Simulation summary

compound; symmetry; system; method; remark; result
ScAlO3 perovskite(100); Pnma; 5.2 Å thick; HSE06; -; E_vac − E_CBM 2.28 eV
La-Ag-Sn compound La5Ag2Sn; I4/mcm; Y_La (12-fold site), 1/20 substitution; PBEsol; -; density of states N(E) averaged over approximately E_F ± 0.4 eV 1.287 states/eV per atom
hafnium tantalum nitride (HfTa5N6); P-3m1; B_N (site 3 of 3), 1/24 substitution; r2SCAN; -; substitutional energy 2.11 eV
MgLa2Co2; Immm; (010) surface, 11.4 Å film; PBEsol; -; density of states N(E) averaged over approximately E_F ± 0.2 eV 0.901 states/eV per atom
GaAl3P2As2; P3m1; neutral v_Al (next to 1 As and 3 P), cell size N_atoms = 32; r²SCAN+D4; doubtful: the moment doesn't fit the electron count, so bands are partly filled on this k-mesh; "M_tot per cell 1.556 μB; maximum site-projected spin moment 0.294 μB"
TiFeIrIn; F-43m; -; PBEsol; -; density of states N(E) averaged over approximately E_F ± 0.4 eV 0.481 states/eV per atom
manganese iron silicide (MnFe2Si); Fm-3m; -; PBEsol+SOC; -; "density of states N(E) averaged over approximately E_F ± 0.4 eV 0.822 states/eV per atom; maximum site-projected spin moment 2.427 μB; largest single-atom μ_orb (magnitude) 0.014 μB"
TlTe; C2/c; Pb substituting for Tl, 1 in 16; HISS; doubtful; density of states N(E) averaged over approximately E_F ± 0.4 eV 0.120 states/eV per atom
BaBF5; Pmn21; (100) surface, 12.4 Å film; sX-LDA; doubtful: the run may have ended in a false, metastable or unconverged electronic or spin state; calculated E_g^dir 9.211 eV
Pb3Sn2S3Se2(110); I4mm; 11.8 Å thick; r²SCAN+rVV10; -; IP 4.50 eV
Sb3AsAg4Se8; R-3m; -; PBEsol; -; V/N 22.2 Å³ per atom
ScGaAlN3; P63mc; neutral Sc-on-Ga antisite, 36-atom cell, from the pure elements; rVV10; doubtful: it includes the strain energy of another functional's geometry; energy of formation -2.33 eV